According to optB88-vdW//rev-vdW-DF2, SiH3Cl on the Si-terminated (021) facet of TiSi2 in the C49 structure (axis convention a < c < b) (remark: the same calculation in rev-vdW-DF2 missed its lab check on binding energies) has a harmonic-oscillator adsorption free energy at 10 Pa, 200 °C of 0.77 eV, a harmonic-oscillator adsorption free energy at 10 Pa, 300 °C of 1.01 eV and a harmonic-oscillator adsorption free energy at 10 Pa, 400 °C of 1.24 eV.
According to optB88-vdW//rev-vdW-DF2, surface-bound HI on aluminum-terminated Al3Ti(110) (remark: the same calculation in rev-vdW-DF2 missed its lab check on binding energies; some starts fell apart, so it may be short-lived) has a harmonic-oscillator adsorption free energy at 10 Pa, 200 °C of 0.69 eV, a harmonic-oscillator adsorption free energy at 10 Pa, 300 °C of 0.90 eV and a harmonic-oscillator adsorption free energy at 10 Pa, 400 °C of 1.10 eV.
According to RPBE//rev-vdW-DF2, CH3CH2C(O)CHCHCCH adsorbed on Mo(110) (remark: the same calculation in rev-vdW-DF2 missed its lab check on binding energies) has a harmonic-oscillator adsorption free energy at 10 Pa, 200 °C of -2.56 eV, a harmonic-oscillator adsorption free energy at 10 Pa, 300 °C of -2.21 eV and a harmonic-oscillator adsorption free energy at 10 Pa, 400 °C of -1.87 eV.
At the rev-vdW-DF2 level, Pt(111) with adsorbed cyclo-C(CH2)CHCHCHCH (remark: this method missed its lab check on binding energies) shows a harmonic-oscillator adsorption free energy at 10 Pa, 200 °C of -1.90 eV, a harmonic-oscillator adsorption free energy at 10 Pa, 300 °C of -1.60 eV and a harmonic-oscillator adsorption free energy at 10 Pa, 400 °C of -1.31 eV.
At the r2SCAN+rVV10//rev-vdW-DF2 level, atomic Cl adsorbed on Al/Co-terminated CoAl(110) (remark: the same calculation in rev-vdW-DF2 missed its lab check on binding energies; the slab's lower magnetic state isn't used) shows a harmonic-oscillator adsorption free energy at 10 Pa, 200 °C of -2.98 eV, a harmonic-oscillator adsorption free energy at 10 Pa, 300 °C of -2.77 eV and a harmonic-oscillator adsorption free energy at 10 Pa, 400 °C of -2.56 eV.
According to optB88-vdW//rev-vdW-DF2, adsorbed CH3CN on Cu(111) (remark: the same calculation in rev-vdW-DF2 missed its lab check on binding energies) has a harmonic-oscillator adsorption free energy at 10 Pa, 200 °C of 0.58 eV, a harmonic-oscillator adsorption free energy at 10 Pa, 300 °C of 0.80 eV and a harmonic-oscillator adsorption free energy at 10 Pa, 400 °C of 1.00 eV.
According to r2SCAN+rVV10//rev-vdW-DF2, CO adsorbed on Al/Ir-terminated IrAl(110) (remark: the same calculation in rev-vdW-DF2 missed its lab check on binding energies) has a harmonic-oscillator adsorption free energy at 10 Pa, 200 °C of -1.24 eV, a harmonic-oscillator adsorption free energy at 10 Pa, 300 °C of -1.01 eV and a harmonic-oscillator adsorption free energy at 10 Pa, 400 °C of -0.78 eV.
According to optB88-vdW//rev-vdW-DF2, an Al(CH3)Cl2 adsorbate on γ-phase TiAl(110) with Al termination (remark: the same calculation in rev-vdW-DF2 missed its lab check on binding energies) has a harmonic-oscillator adsorption free energy at 10 Pa, 200 °C of -0.42 eV, a harmonic-oscillator adsorption free energy at 10 Pa, 300 °C of -0.15 eV and a harmonic-oscillator adsorption free energy at 10 Pa, 400 °C of 0.11 eV.
According to r2SCAN+rVV10//rev-vdW-DF2, Co(iPr-dad)2 adsorbed on Si-terminated CoSi2(111) (iPr-dad: 1,4-diisopropyl-1,4-diazabutadiene) (remark: the same calculation in rev-vdW-DF2 missed its lab check on binding energies) has a harmonic-oscillator adsorption free energy at 10 Pa, 200 °C of 0.22 eV, a harmonic-oscillator adsorption free energy at 10 Pa, 300 °C of 0.55 eV and a harmonic-oscillator adsorption free energy at 10 Pa, 400 °C of 0.88 eV.
According to rev-vdW-DF2, SiF3I adsorbed on Co/Si-terminated CoSi(100) (remark: this method missed its lab check on binding energies) has a harmonic-oscillator adsorption free energy at 10 Pa, 200 °C of 0.50 eV, a harmonic-oscillator adsorption free energy at 10 Pa, 300 °C of 0.74 eV and a harmonic-oscillator adsorption free energy at 10 Pa, 400 °C of 0.98 eV.
At the RPBE//rev-vdW-DF2 level, BH3 adsorbed on W(110) (remark: the same calculation in rev-vdW-DF2 missed its lab check on binding energies) shows a harmonic-oscillator adsorption free energy at 10 Pa, 200 °C of -1.43 eV, a harmonic-oscillator adsorption free energy at 10 Pa, 300 °C of -1.18 eV and a harmonic-oscillator adsorption free energy at 10 Pa, 400 °C of -0.93 eV.
According to optB88-vdW//rev-vdW-DF2, adsorbed SiHF3 on Rh(111) (remark: the same calculation in rev-vdW-DF2 missed its lab check on binding energies; some starts fell apart, so it may be short-lived) has a harmonic-oscillator adsorption free energy at 10 Pa, 200 °C of 0.79 eV, a harmonic-oscillator adsorption free energy at 10 Pa, 300 °C of 1.00 eV and a harmonic-oscillator adsorption free energy at 10 Pa, 400 °C of 1.21 eV.
At the rev-vdW-DF2 level, the AlH2(acac) adsorbate on Ru(0001) (acac: acetylacetonate) (remark: this method missed its lab check on binding energies) shows a harmonic-oscillator adsorption free energy at 10 Pa, 200 °C of -2.05 eV, a harmonic-oscillator adsorption free energy at 10 Pa, 300 °C of -1.76 eV and a harmonic-oscillator adsorption free energy at 10 Pa, 400 °C of -1.48 eV.
According to optB88-vdW//rev-vdW-DF2, NHNH adsorbed on Ni(111) (remark: the same calculation in rev-vdW-DF2 missed its lab check on binding energies) has a harmonic-oscillator adsorption free energy at 10 Pa, 200 °C of -0.55 eV, a harmonic-oscillator adsorption free energy at 10 Pa, 300 °C of -0.29 eV and a harmonic-oscillator adsorption free energy at 10 Pa, 400 °C of -0.03 eV.
According to r2SCAN+rVV10//rev-vdW-DF2, cyclo[CH2CH2CH2CH2CH2CH2] adsorbed on Si-terminated tetragonal MoSi2(112) (remark: the same calculation in rev-vdW-DF2 missed its lab check on binding energies) has a harmonic-oscillator adsorption free energy at 10 Pa, 200 °C of 0.65 eV, a harmonic-oscillator adsorption free energy at 10 Pa, 300 °C of 0.88 eV and a harmonic-oscillator adsorption free energy at 10 Pa, 400 °C of 1.09 eV.
According to r2SCAN+rVV10//rev-vdW-DF2, Zn(C2H5)(acac) adsorbed on Ir(111) (acac: acetylacetonate) (remark: the same calculation in rev-vdW-DF2 missed its lab check on binding energies) has a harmonic-oscillator adsorption free energy at 10 Pa, 200 °C of -1.69 eV, a harmonic-oscillator adsorption free energy at 10 Pa, 300 °C of -1.35 eV and a harmonic-oscillator adsorption free energy at 10 Pa, 400 °C of -1.01 eV.